Computed values

PBEsol ΔSCF on r2SCAN+rVV10 geometries predicts that a C atom (bonded to 2 O and C) of intact adsorbed tBuCOOH on dehydrated amorphous SiO<sub>2</sub> with strained, exposed Si sites and 1.4 free OH/nm² (surface coverage 0.69 nm⁻²) (remark: not checked against measurements; one small patch, and a learned potential made the glass; the surface is metastable, as it has a lower form; at best metastable, as a reacted form is lower; less sure, as electrons probably drifted into a level that the hole pulls down) has a core-level C 1s binding-energy shift (relative to C bonded to 2 O and C in gaseous tBuCOOH) of 0.94 eV. PBEsol on HSE06 geometries predicts that a vacancy of C in 4H-SiC (P63mc) (4H polytype, charge +1, spin 1/2, on the quasi-cubic site of C, about Cs symmetry, nucleus: Si with 4 C at 1.88 to 1.90 Å, 3.03 Å from the atom with the most spin, mean of 2 alike) has a N↑ − N↓ in the atom's Voronoi cell of 0.011 electrons. HSE06 gives Ga on Ti's site in rutile TiO2 (P42/mnm) (charge 0, spin 1/2, about C1 symmetry, nucleus: Ti with 6 O at 1.84 to 2.14 Å, 2.14 Å from the atom with the most spin) an isotropic HFCC of titanium-47 of 2.82 MHz, a dipolar hyperfine constant T for ⁴⁷Ti (A∥ = a<sub>iso</sub> + 2T) of -0.17 MHz, a quadrupole coupling constant eQV_zz/h for titanium-47 of -15.9 MHz, an electric field gradient asymmetry parameter of 0.34, a N↑ − N↓ in the atom's Voronoi cell of -0.020 electrons and a PAW-sphere s spin population of the atom of -0.001 electrons. HSE06 on r2SCAN geometries gives a Zn atom (neighbours O at 1.97, 1.99, 2.13 and 2.17 Å; H at 1.76 Å; nearest metal Zn at 2.92 Å; 1.76 Å from the defect) at interstitial H (charge 0; as H on metal; nearest metals Zn at 1.7 Å, Zn at 1.8 Å, In at 3.0 Å, In at 3.1 Å and Zn at 3.2 Å) in amorphous In-Zn oxide (In:Zn = 1:1) (remark: a learned potential made the glass; the structure isn't a minimum in HSE06; this form is never the stable one in HSE06) an integrated s spin density within the atom's PAW sphere of -0.005 electrons, a p component of the local spin magnetization in the PAW sphere of 0.028 electrons and a net spin of d character in the atom's projector augmented-wave sphere of 0.045 electrons. r²SCAN predicts that Nb replacing Al (Nb<sub>Al</sub>) in B2 NiAl (Pm-3m, No. 221) (remark: not checked against measurements) has a V<sub>rel</sub> of 7.1 Å³, a formation energy sensitivity to equibiaxial tensile strain in the (001) plane, ∂E<sub>form</sub>/∂ε of -56 meV/% and a ∂E<sub>form</sub>/∂ε for [100] uniaxial loading with free lateral relaxation, tensile strain positive of -17 meV/%. PBEsol on rescaled r2SCAN geometries gives a freestanding 1.04-nm-thick (100)-oriented thin film of RuAl (Pm-3m, No. 221) (thickness 7 atomic layers, two Al-terminated surfaces, plus an ordered top-side O adlayer, areal density 5.6 at./nm²) a DOS(E<sub>F</sub>) normalised by the number of atoms in the conductor of 0.522 states/(eV atom). r2SCAN-D4//rev-vdW-DF2 gives solid Al(iPr-guan)2H (molecular crystal in the P21/c structure, primitive cell of 4 formula units) (remark: the same calculation in rev-vdW-DF2 missed its lab check on differences between like compounds) a static sublimation energy without vibrational contributions of 120.9 kJ/mol, a sublimation enthalpy at 298 K from the static energy with a −2RT correction of 115.9 kJ/mol and a D4 dispersion correction to the static sublimation energy of 83.1 kJ/mol. r2SCAN+rVV10 gives Sc,Ta-codoped polar orthorhombic ZrO<sub>2</sub> (Pca2₁) with 3.12% Sc and 3.12% Ta on the cation sites (fully relaxed, one Zr<sub>30</sub>ScTaO<sub>64</sub> SQS, lowest unconstrained polarization switching pathway found for 32 f.u.) (remark: not checked against measurements) a barrier height for polarization switching of 39.2 meV per formula unit. optB88-vdW//rev-vdW-DF2 predicts that the reaction Mo(N(CH3)2)4(g) → Mo(s) + 2 HN(CH3)2(g) + 2 CH3NCH2(g) (remark: this method missed its lab check, putting depositions too far uphill) has a reaction energy without zero-point or thermal corrections of 1.02 eV, a free energy change of the reaction at 200 °C, 1 bar of each gas of -1.37 eV, a free energy change of the reaction at 300 °C, 1 bar of each gas of -1.84 eV and a free energy change of the reaction at 400 °C, 1 bar of each gas of -2.30 eV. PBE0-D3(BJ) gives the gas-phase reaction GaMe2(NHEt) → GaHMe2 + HN=CHMe a modulus of the imaginary harmonic frequency of the transition structure of 584 cm-1, an internuclear distance of the partially broken C-H bond in the activated complex of 1.726 Å, an internuclear distance of the partially broken Ga-N bond in the activated complex of 2.076 Å and a transition-state Ga-H bond length (bond being formed) of 1.697 Å. LAK on r2SCAN geometries predicts that an O atom (bonded to 2 Ga and 1 Zn; 3.31 Å from the defect) at interstitial H (charge -1; as H on metal; nearest metals Zn at 1.6 Å, Zn at 1.8 Å, In at 2.7 Å, Zn at 3.2 Å and Zn at 3.6 Å) in amorphous InGaZnO4 (cooled at 270 K/ps) (remark: such values missed their lab check; a learned potential made the glass; the structure isn't a minimum in HSE06; usually not the lowest form at this charge) has a nuclear quadrupole coupling constant C_Q of ¹⁷O of 4.55 MHz. r²SCAN gives an O atom (neighbours In at 2.15 Å (which has 5 O), In at 2.18 Å (5 O), In at 2.21 Å (6 O), In at 2.22 Å (5 O); 2.6 Å from the defect) at an O vacancy (charge +1; the missing O was bonded to 3 In and 1 Zn; nearest metals In at 2.0 Å, Zn at 2.1 Å, In at 2.3 Å, In at 2.3 Å and In at 3.7 Å) in a-InGaZnO (In:Ga:Zn = 2:1:1) (remark: not checked against measurements; a learned potential made the glass; it may ionize in a larger cell; this form is never the stable one in HSE06) an isotropic component of the ¹⁷O hyperfine tensor of -79.0 MHz, a smallest-magnitude principal value of the ¹⁷O hyperfine tensor of -73.0 MHz, a principal value of A(¹⁷O) with the second-largest magnitude of -74.0 MHz and a largest-magnitude principal component of the oxygen-17 hyperfine interaction of -91.0 MHz. PBE0-D3(BJ)//ωB97X-D3(BJ) gives the gas-phase dissociative ionization e⁻ + SiH2(CO) → SiH(CO) + H⁺ + 2 e⁻ (remark: not checked against measurements) a 0 K thermochemical threshold energy of 16.47 eV. r2SCAN+rVV10 with HSE06 band edges predicts that B on Ge's site in Ge4Se3S (P-1) (an ordered alloy, on the 2i site with 3 Se neighbours at a mean 2.55 Å) (remark: this method missed its lab check) has a (+1/-1) transition level above the valence band of 0.99 eV and a (+1/-1) transition level below the conduction band of 0.47 eV. r2SCAN+rVV10 gives one Pd atom on free-standing monolayer 1H-WSe2 with one W vacancy (where it lands from above, in a periodic sheet of 80 atoms) a highest occupied molecular orbital (HOMO) energy with respect to the vacuum on the atom's side of the sheet of -4.95 eV and a LUMO energy referenced to vacuum at the atom-bearing face of -4.37 eV. r2SCAN+rVV10 gives zinc blende Ga<sub>0.75</sub>Sc<sub>0.25</sub>N doped with 4.17% In on the cation sites (zero stress, one Ga<sub>34</sub>Sc<sub>12</sub>In<sub>2</sub>N<sub>48</sub> special quasirandom structure (SQS)) (remark: not checked against measurements) an energy relative to the wurtzite-type (B4) structure of 53.9 meV per formula unit. RPBE//rev-vdW-DF2 predicts that the elementary step CHCCH* + * → CHC* + CH* on Rh(211) (remark: not checked against measurements) has a reaction energy with each species adsorbed separately of -0.56 eV. transition-state theory on HSE06-D3(BJ)//r2SCAN+rVV10 predicts that the etch step (*N)2(*NH)SiF + HF(g) → (*N)2SiF2···*NH2 (HF adding across the Si-N back bond (to *NH); biaxially strained by -4%) on β-Si3N4(0001) with 6.0 NH2 and 6.0 NH per nm² (1.38 nm² cell) (remark: r2SCAN+rVV10 missed its lab check on barriers; a lower path may exist) has a log10 of the forward rate per vacant site (s⁻¹) from the gas at a reactant partial pressure of 1 Torr and 25 °C of -15.9, a log10 of the forward rate per vacant site (s⁻¹) from the gas at a reactant partial pressure of 1 Torr and 250 °C of -8.1, a log10 of the forward rate per vacant site (s⁻¹) from the gas at a reactant partial pressure of 1 Torr and 600 °C of -3.9, a log10 of the rate constant in s⁻¹ for passage from the adsorbed state through the TS at 25 °C of -13.3, a log10 of the rate constant in s⁻¹ for passage from the adsorbed state through the TS at 250 °C of -2.6 and a log10 of the rate constant in s⁻¹ for passage from the adsorbed state through the TS at 600 °C of 3.1. GGA-PBEsol gives a (001) superlattice of rutile TiO2 and ZrO2 (7 and 1 cation planes in turn, stress-free, space group Pmna, the ideal rutile cell's axes a ≤ b, single domain at 0 K and fixed strain) (remark: the same calculation in r2SCAN+rVV10 missed its lab check; undoped rutile TiO2 comes out much too soft) a mean zero-frequency dielectric permittivity ε(0) of 226, a static permittivity ε<sub>⊥</sub> perpendicular to the layers of 347, an ε<sub>a</sub>(0) of 165, a zero-frequency dielectric constant for E ∥ b of 165 and a static dielectric tensor component ε<sub>cc</sub> of 347. RPBE-D3//r2SCAN+rVV10 gives trifluoroacetylacetone (enol) adsorbed on bare Si(100), with buckled dimers (p(2×2)) (non-dissociative adsorption, θ = 0.85 nm⁻²) (remark: the same calculation in r2SCAN+rVV10 missed its lab check) an adsorption energy (negative if bound) of -2.18 eV. harmonic transition-state theory on optB88-vdW//rev-vdW-DF2 predicts that the elementary step RuO(C<sub>6</sub>H<sub>6</sub>)* + * → RuO* + C<sub>6</sub>H<sub>6</sub>* on Ru(10-15) (remark: the same calculation in rev-vdW-DF2 missed its lab check on barriers; a bond is so stretched that an adsorbate may be little more than its pieces) has a log10 k<sub>fwd</sub> (s⁻¹) at 200 °C of 10.8, a log10 k<sub>fwd</sub> (s⁻¹) at 300 °C of 11.2 and a log10 k<sub>fwd</sub> (s⁻¹) at 400 °C of 11.5. PBEsol on r2SCAN geometries predicts that the γ-line for a rigid shift of 1/2[1-10] on the (111) plane of Ge (Fd-3m, No. 227) (shuffle-type slip plane) (remark: not checked against measurements) has an unstable stacking-fault energy, also relaxed sideways of 1122 mJ/m². r²SCAN predicts that an In atom (neighbours O at 2.10, 2.14, 2.14, 2.19, 2.24 and 2.47 Å; nearest metal Zn at 3.01 Å; 4.21 Å from the defect) at an O vacancy (charge +1; the missing O was bonded to 1 In, 1 Ga and 1 Zn; nearest metals In at 1.9 Å, Zn at 2.3 Å, Ga at 2.6 Å, In at 3.0 Å and In at 3.2 Å) in amorphous In-Ga-Zn oxide (In:Ga:Zn = 2:3:1) (remark: a learned potential made the glass; this form is never the stable one in HSE06) has an integrated s spin density within the atom's PAW sphere of 0.003 electrons, a p component of the local spin magnetization in the PAW sphere of 0.000 electrons and a net spin of d character in the atom's projector augmented-wave sphere of 0.000 electrons. RPBE on r2SCAN geometries predicts that an extra Rh atom in amorphous W64B20N16 (relaxed from the largest voids, mean over sites) (remark: not checked against measurements; a learned potential made the glass) has an insertion energy relative to bulk Rh of 0.22 eV.